trigonal Li2CuPO4 (P3221, no. 154)
functional: derived from HSE06, and from the study of self-trapping (r²SCAN, with the carrier's self-interaction removed), with any spin-orbit correction
calculated band gap (including any spin-orbit correction) minus the self-trapped hole level depth: 1.79 eV

tetragonal YSnO2F (P4/nmm, no. 129)
functional: r2SCAN meta-GGA
ΔHf: -3.05 eV/atom

monoclinic AuVO4 (C2/c, no. 15)
functional: r²SCAN+U
B0: 23 GPa

PaNiAs (P-6m2)
functional: r2SCAN meta-GGA
average volume per atom: 18.0 Å3/atom

tetragonal NaZr2Nb2Ge2O (P4/nmm, no. 129)
functional: r2SCAN meta-GGA
G: 46 GPa
modulus of elasticity in tension: 122 GPa

orthorhombic AgSbSiO5 (Pnna, no. 52)
functional: r2SCAN meta-GGA
crystal density: 5.21 g/cm³
energy relative to competing phases: 30 meV atom⁻¹
E_coh per atom: 4.86 eV/atom

orthorhombic Mg2ZnO3 (Immm, no. 71)
functional: r2SCAN meta-GGA
ΔHf: -2.52 eV/atom

orthorhombic NaMnFeO4 (Pmmn, no. 59)
functional: r2SCAN meta-GGA
crystal density: 4.01 g/cm³
energy relative to competing phases: 35 meV atom⁻¹
E_coh per atom: 4.79 eV/atom

trigonal Al2Cr4O9 (P-3c1, no. 165)
functional: HSE06 hybrid DFT
ΔHf: -2.61 eV/atom

monoclinic K2CdO2 (C2/c, no. 15)
functional: r2SCAN meta-GGA
ΔHf: -1.29 eV/atom

monoclinic Al34(NH)4(NH2)N31 (Cm, no. 8)
functional: G0W0 with the Wannier-Mott model (from r²SCAN)
remark: with the binding by the Wannier-Mott model
calculated optical energy gap from BSE on top of G0W0: 5.46 eV
G0W0-BSE energy of the first direct exciton: 5.51 eV

rhombohedral BaZr(BO3)2 (R-3, no. 148)
functional: HSE06 hybrid DFT
total magnetic moment per atom: 0.00 μB/atom

perovskite LaLuO3
functional: HSE06 hybrid DFT
calculated smallest direct gap: 6.34 eV
experiment: optical gap = 5.6 eV (perovskite)

rhombohedral NaSc(CO3)2 (R-3, no. 148), (0001) facet
functional: r2SCAN meta-GGA
ionization energy: 5.45 eV

BeSiN2 (I-42d)
functional: HSE06 hybrid DFT
calculated smallest direct gap: 6.64 eV
crystal density: 3.15 g/cm³
experiment: BeSiN2 (wurtzite, P63mc): density = 3.24 g/cm³ (calculated from lattice parameters, X-ray)

triclinic Mg8MoCd7GaSn15As32 (P1, no. 1)
functional: HSE06 hybrid DFT
calculated bandgap: 0.64 eV

cubic Bi3Sb5O12 (I-43m, no. 217)
functional: r²SCAN+rVV10
average volume per atom: 16.5 Å3/atom

rhombohedral Bi4Se (R-3m, no. 166)
functional: r²SCAN+D4
total magnetic moment per atom: 0.00 μB/atom

Sb(N3)3 (P-1)
functional: G0W0 from r²SCAN (with r²SCAN's spin-orbit coupling added)
calculated minimum direct band gap (G0W0+SOC): 4.32 eV
calculated G₀W₀+SOC gap difference Eg(direct) − Eg(fundamental): 0.04 eV

orthorhombic Ca2Pr6O7Br8 (Pmm2, no. 25), spin-paired calculation
functional: r²SCAN+rVV10
average volume per atom: 21.4 Å3/atom

trigonal Be3ScN3 (P-31m, no. 162)
functional: r2SCAN meta-GGA
total magnetic moment per atom: 0.00 μB/atom

Sb2Si2O7 (C2/m), (001) surface
functional: r2SCAN meta-GGA
ionization energy: 4.71 eV

CoNi3Sb4 (Pmma), (001) surface, slab: large
functional: RPBE
H adsorption energy (RPBE): -0.13 eV
S adsorption energy (RPBE): -0.32 eV
RPBE adsorption energy difference E_ads(H) − E_ads(S): 0.20 eV

KCuSe2 (P4/mbm)
functional: HSE06 hybrid DFT
calculated smallest direct gap: 1.47 eV
calculated fundamental gap including spin–orbit effects: 0.94 eV

monoclinic Ca3(AsO4)2 (C2/c, no. 15)
functional: r2SCAN meta-GGA
ΔHf: -2.48 eV/atom
experiment: Ca3(AsO4)2 (R3c): formation enthalpy = -3298.7 kJ/mol (single crystal, 298 K)

rhombohedral K2Pd3HfSe6 (R-3m, no. 166)
functional: r2SCAN meta-GGA
total magnetic moment per atom: 0.00 μB/atom

scheelite-type HfGeO4
functional: derived from the study of a defect (r²SCAN, against HSE06's band edges), and from the study of self-trapping (r²SCAN, with the carrier's self-interaction removed)
energy to replace an electron hole with H⁺: -1.14 eV

monoclinic Li2Si4O9 (P21/c, no. 14)
functional: r2SCAN meta-GGA
B0: 60 GPa

tetragonal Fe5Ga2Si (I4/mmm, no. 139)
functional: r2SCAN meta-GGA
crystal density: 7.58 g/cm³
energy relative to competing phases: 46 meV atom⁻¹
E_coh per atom: 4.33 eV/atom
DOS(EF): 0.54 per eV per atom

orthorhombic GaAsO4 (C2221, no. 20)
functional: r²SCAN+rVV10
calculated bandgap: 4.08 eV

cubic BeWO4 (Pm-3n, no. 223)
functional: HSE06 hybrid DFT
average volume per atom: 23.3 Å3/atom

orthorhombic Ca2Pd2Ge (Cmce, no. 64)
functional: r²SCAN+rVV10
ΔHf: -0.79 eV/atom